Calculations on the reaction Hf(NMe2)4 → C8H23HfN4* + H* (by C-H scission; Hf(NMe2)4 = tetrakis(dimethylamido)hafnium) at a full inhibitor layer of aniline (bound by aniline → C6H6N* + ½ H2; 4.3 per nm²), less one molecule per cell, on pristine NiAl(110) (0.92 nm² cell) with r2SCAN+rVV10 (remark: not checked against measurements; crowded by its periodic images) yield a ΔE‡ (from the adsorbed state) of 1.46 eV. Calculations on polar orthorhombic (Pca21) HfO2 with Al on 12.5% of the cation sites, Ge on 6.25% of the cation sites and compensating vacancies on 3.12% of the O sites (stress-free, one quasi-random Hf26Al4Ge2O62 cell) with HSE (remark: not checked against measurements; the polar phase is strongly distorted; uncertain, as one strain is very soft) yield an arithmetic mean of the Voigt and Reuss bulk moduli of 173 GPa and a shear modulus G (VRH) of 71 GPa. With HSE, we obtain for Mg on Cu's site in Cu2O [Pn-3m] (with the pure elements as reservoirs) (remark: not checked against measurements) a midgap formation energy of -1.41 eV, a ground-state defect charge for E_F − E_V = E_g/2 of 1 e, an E_form at the VBM (q = +1) of -2.42 eV and an E_form at the VBM (q = 0) of -0.83 eV. With r²SCAN, we obtain for an O atom (bonded to 1 In and 2 Zn; 3.99 Å from the defect) at interstitial H (charge -1; as H on metal; nearest metals Ga at 1.6 Å, Ga at 3.3 Å, Zn at 3.5 Å, Zn at 3.5 Å and Ga at 3.6 Å) in amorphous InGaZnO4 of low density (4.75 g/cm³) (remark: such values missed their lab check; a learned potential made the glass; usually not the lowest form at this charge; includes a lasting rearrangement of the glass) a ¹⁷O quadrupole coupling C_Q (eQV_zz/h) of 4.44 MHz and an EFG asymmetry parameter η of 0.36. With PBEsol (partly with r2SCAN force constants) + T-matrix and Boltzmann transport, we obtain for Re at the Al position in α-aluminum oxide (charge +1, 3 unpaired electrons, no free-carrier scattering, averaged over directions) (remark: the same calculation in r2SCAN missed its lab check on dopants that give free carriers; the defect's scattering is probably a little low; leaves out scattering by the defect's spin or reorientation; may not be converged in the phonon mesh) a critical defect concentration for a 10% drop in κ_L at 300 K of 1.4e+19 per cm³ and a critical defect concentration for a 50% drop in κ_L at 300 K of 2.5e+20 per cm³. Calculations on a suspended (111)-oriented film, 1 nm in thickness, of cobalt [Fm-3m] (5 atomic layers) with GGA-PBEsol (remark: a lower magnetic state may have been missed) yield a density of states at the Fermi level of 1.73 states/(eV atom). Calculations on the reaction [C4H9S]* + MoOCl4 → Cl* + [C4H9S]MoOCl3* at a full inhibitor layer of butanethiol (bound by BuSH → C4H9S* + ½ H2; 5.6 per nm²), less one molecule per cell, on pristine TiN(100) (1.78 nm² cell) with optB88-vdW//r2SCAN+rVV10 (remark: not checked against measurements; the reference layer relaxed to a lower form; the top may be a constrained point on the way into the layer) yield a TS energy relative to separated reactants of -0.79 eV. Calculations on the gas-phase dissociative electron attachment e⁻ + Zr(OtBu)3 → Zr(OtBu)2 + OtBu⁻ with PBE0-D3(BJ)//ωB97X-D3(BJ) (remark: not checked against measurements) yield a thermochemical onset at 0 K of 3.51 eV. With r²SCAN, we obtain for P at an interstitial site in ordered Hf0.5Zr0.5O2 [Cmmm] (remark: the spin is unsure; a lower state may be missing) a number of unpaired spins in charge state +5 of 0.0, a number of unpaired spins in charge state +3 of 0.0, a number of unpaired spins in charge state -1 of 0.0, a number of unpaired spins in charge state -3 of 0.0, a number of unpaired spins in charge state -4 of 1 and a number of unpaired spins in charge state -5 of 0.0. Calculations on 3C-SiC (F-43m) containing 3.0×10²¹ cm⁻³ of substitutional N_C (6.25% of the C sublattice) (periodic array of neutral dopants, at the undoped r2SCAN lattice, no spin-orbit coupling) with r²SCAN (remark: not checked against measurements) yield an electron Fermi energy (E_F − E_c) with the donors replaced by host atoms and their electrons compensated by jellium of 0.963 eV. With rev-vdW-DF2, we obtain for the band of the Si-O stretch of OH bonded to Si (mixed with the motion of the slab's own bonds; one mode per cell) at the reacting site after the step O-H* + Hf(OMe)4 → O-Hf(OMe)3* + MeOH on α-cristobalite SiO2(101) with 4.9 single silanols per nm² (1.6 nm² cell) (remark: not checked against measurements; the product may have lower forms) an infrared intensity per cell for polarization perpendicular to the surface of 40 km/mol. With RPBE, we obtain for missing O atom near the interface of amorphous SiO2 with amorphous InGaZnO4, atomistic model 2 (1.8 Å into the amorphous SiO2 from interface 1, total charge 0, reaction: Si-Si + NH3 → Si-NH2 + H-Si) (remark: one path at one site in one model; may include a change elsewhere in the stack; not checked against measurements) a reaction energy ΔE_r (E_FS − E_IS) of -1.20 eV. With ωB97M-V//ωB97X-D3(BJ), we obtain for gaseous CoBr3 (name: cobalt tribromide) (remark: not checked against measurements) a vertical ionization energy of 10.24 eV, an IP_ad (cation rearranges during geometry optimization) of 9.51 eV and an EA_ad of 4.66 eV. Calculations on C at the O position in monoclinic zirconium dioxide (charge +3, spin 1/2, on the O site with 3 Zr at a mean 2.09 Å, about C1 symmetry, nucleus: O with 4 Zr at 2.14 to 2.32 Å, 2.56 Å from the atom with the most spin) with HSE yield a smallest-magnitude principal value of the ¹⁷O hyperfine tensor of -8.05 MHz, a ¹⁷O HFC principal value A_ii (second largest in magnitude) of -8.24 MHz, a ¹⁷O principal hyperfine coupling constant (largest in magnitude) of -16.8 MHz and a core-polarization contribution to the ¹⁷O isotropic hyperfine coupling constant of 1.79 MHz. Calculations on the aqueous-phase attack of the NH2O⁻ ion that cleaves the Si–N bond of Si(NHSiH3)2(OH)-NHSiH3 (a cluster representing silicon nitride) (3 further explicit waters, etchant at 1 mol/L, associative path) with r2SCAN-D4/SMD//B3LYP-D4 (remark: this method missed its lab check) yield a Gibbs energy ΔG of the post-reactive complex relative to the reactants at infinite separation (25 °C) of -29.8 kJ mol⁻¹. With RPBE, we obtain for the bcc-Nb Σ17(410) STGB ([001] tilt axis) (remark: the same calculation in r2SCAN missed its lab check; may depend on the cell's size) a GB energy of 1.145 J m⁻². Calculations on [Ga(H2O)6]^3+ + C3H4N2 <=> [Ga(C3H4N2)(H2O)5]^3+ + H2O (aqueous) (ligand, in any protonation state: imidazole) with r2SCAN-D4/SMD//B3LYP-D4 with 12 explicit outer waters (remark: the same calculation in ωB97M-V/SMD missed its lab check; the method's mean absolute error on like measurements is 1.9 log units) yield a log10 of the association constant at 25 °C of 3.5. With scalar-relativistic Hartree-Fock, we obtain for the titanium–copper neutral-atom pair in isolation (lowest electronic state found, relative to the separate atoms) (remark: not checked against measurements) an interaction energy at a separation of 0.5 Å of 1115.1 eV, an interaction energy at a separation of 0.6 Å of 575.9 eV, an interaction energy at a separation of 0.7 Å of 321.0 eV, an interaction energy at a separation of 0.8 Å of 191.8 eV, an interaction energy at a separation of 0.9 Å of 119.8 eV and an interaction energy at a separation of 1 Å of 76.37 eV. Calculations on polar orthorhombic (Pca21) ZrO2 with Nd on 6.25% of the cation sites and compensating vacancies on 1.56% of the O sites (stress-free, one quasi-random Zr30Nd2O63 cell, single domain, axis 1 the long one and 3 along the polarization as counted from fluorite) with HSE (remark: not checked against measurements) yield an elastic stiffness C44 of 83 GPa, an elastic stiffness C55 of 69 GPa and an elastic stiffness C66 of 104 GPa. With rev-vdW-DF2, we obtain for the reaction Al(CH3)2Cl* → Al(CH3)2* + Cl* on Al-terminated γ-TiAl(110) a stretched Al-Cl bond length in the TS geometry (bond breaking) of 3.15 angstrom, a magnitude of the imaginary vibrational wavenumber at the saddle point, slab kept rigid of 56 cm-1, a net Bader charge of the adsorbate at the transition state of -1.33 e and an E_ZPE(TS) − E_ZPE(IS) of -0.01 eV. With r²SCAN, we obtain for an added Ru atom in a-Y2Si2O7 (charge +2, mean over cells' lowest sites) (remark: a learned potential made the glass) a Ru Bader charge of 1.11 e and a total magnetisation of 2 μ_B. With HISS + transition-state theory with r2SCAN prefactors, we obtain for an H-occupied O vacancy in amorphous In-Ga oxide with In:Ga = 1:2 (mean over sites) (remark: a learned potential made the glass; not checked against measurements) a log10 hopping rate [s⁻¹], easiest (lowest-E_a) H hop among metals, charge +1, 100 °C of -7.4, a log10 hopping rate [s⁻¹], easiest (lowest-E_a) H hop among metals, charge +1, 250 °C of -1.5 and a log10 hopping rate [s⁻¹], easiest (lowest-E_a) H hop among metals, charge +1, 400 °C of 1.8. Calculations on the gas-phase ion-pair formation e⁻ + BH3(NHMe2) → BH2(NHMe2)⁺ + H⁻ + e⁻ with ωB97M-V//ωB97X-D3(BJ) (remark: not checked against measurements) yield a thermochemical onset at 0 K of 8.79 eV. With r2SCAN+rVV10//rev-vdW-DF2, we obtain for cyclo[CCHCHCH(O)CHCH](ads) on Mo(110) (remark: the same calculation in rev-vdW-DF2 missed its lab check) a formation energy relative to H2O(g), CH4(g) and H2(g) of 5.35 eV.